Simulation summary

gaseous RuH2(CO)3⁺, doublet, rearranged, cation of: tricarbonyldihydridoruthenium; ωB97X-D3(BJ); E_ZPE 1.119 eV
gaseous GaMe2(AsH3)⁺, singlet, cation of: (arsine)dimethylgallium; ωB97X-D3(BJ); E_ZPE 2.649 eV
gaseous InMeI, name: iodo(methyl)indium; ωB97X-D3(BJ); E_ZPE 0.969 eV; min. harmonic vib. freq. 70 cm⁻¹; ω_max (harmonic) 3194 cm⁻¹
gaseous SiMe3I⁻, doublet, in loosely held pieces, anion of: iodotrimethylsilane; ωB97X-D3(BJ) (remark: the ion is at best metastable); E_ZPE 3.013 eV
gaseous n-C3F7I⁻, doublet, anion of: heptafluoro-1-iodopropane; ωB97X-D3(BJ); E_ZPE 0.998 eV
gaseous [(InF3)2]⁻, doublet, rearranged, anion of: indium trifluoride dimer; ωB97X-D3(BJ); E_ZPE 0.304 eV; min. harmonic vib. freq. 22 cm⁻¹; ω_max (harmonic) 566 cm⁻¹
gaseous P(SH), name: (sulfanyl)phosphorus; ωB97X-D3(BJ) (remark: a ground state's spin is unsure); E_ZPE 0.248 eV
gaseous SiH2(SiMe3), name: dihydrido(trimethylsilyl)silicon; ωB97X-D3(BJ); E_ZPE 3.461 eV